Simulation summary

When Ca<sub>2</sub>Si<sub>3</sub>GeO<sub>10</sub> (P-1) is calculated with r2SCAN, the maximum zone-centre vibrational frequency of the computational cell is 1007 cm^-1 and the CaGe<sub>2</sub>O<sub>5</sub>–CaSi<sub>2</sub>O<sub>5</sub> mixing energy (C2/c endmembers as reference) is -18.67 meV/atom.

When LaLuSe<sub>2</sub>F<sub>2</sub> (Amm2) is calculated with r2SCAN, the maximum zone-centre vibrational frequency of the computational cell is 434.9 cm^-1 and the LuSeF–LaSeF mixing energy (Cmcm endmembers as reference) is 34.37 meV/atom.

We ran SevenNet-0 (machine-learned potential) on Ag2Sn (Cmcm) (remark: doubtful: it relaxed to a cell whose proportions differ from the given one's by over 8%) and found that its maximum zone-centre vibrational frequency of the computational cell is 122.1 cm^-1.

When Ga<sub>4</sub>AsP<sub>3</sub> (P-43m) is calculated with PBEsol, the maximum zone-centre vibrational frequency of the computational cell is 350.8 cm^-1 and the GaP–GaAs mixing energy (F-43m endmembers as reference) is 6.084 meV/atom.